First-principles data

1. Y5Rh2O12 [C2/m], at 8 GPa: DFT-HSE06 highest spin moment of any atom 0.816 Bohr magnetons
2. VMnLi4P3O12 [P1]: SOGGA highest spin moment of any atom 4.470 Bohr magnetons